| Formula | Space group | Case | Theory | Remark | Result |
|---|---|---|---|---|---|
| Co2Sr3O4Cl2 | I4/mmm | - | GGA-PBEsol | - | density of states within about 0.4 eV of the Fermi energy 0.546 states/eV per atom; spin polarization ratio near the Fermi energy -76.08 %; arithmetic mean of the Voigt and Reuss shear moduli 39.58 GPa; isotropic Young's modulus in the Voigt–Reuss–Hill (VRH) scheme 99.83 GPa; stiffness matrix element C11 150.2 GPa; stiffness matrix element C12 100.8 GPa |
| Ga3Pt4Sr2Si | C222 | Ga-site Ge (4-fold site), substituted fraction x = 1/9 | GGA-PBEsol | - | substitutional energy 0.13 eV |
| WZrC2 | P3 | Zr-site vanadium (6-fold site), substituted fraction x = 1/9 | r²SCAN | - | density of states within about 0.4 eV of the Fermi energy 0.382 states/eV per atom |
| Co3Ir3Ru | P63/m | neutral vacant Ru site, pure-element reservoirs, 28-atom supercell | r²SCAN | doubtful | defect formation energy 1.50 eV |
| CrClBr2 | C2/m | - | r²SCAN+rVV10 | doubtful | reciprocal of the direction-averaged inverse hole effective mass 2.287 m₀ |
| ScZr4Se8 | R-3m | neutral Ar interstitial, 26-atom cell | HSE | - | density of states within about 0.4 eV of the Fermi energy 0.329 states/eV per atom |
| ordered In0.375Ga0.25Al0.375As | P222 | neutral vacant As site (next to 2 Al, 1 Ga and 1 In), periodic cell with 32 atoms | GGA-PBEsol | doubtful | net spin magnetic moment per cell 0.297 μ_B; highest spin magnetic moment among all atomic sites 0.037 μ_B |
| NpAsTe | P4/nmm | - | HSE12s | - | computed bandgap energy 0.00 eV |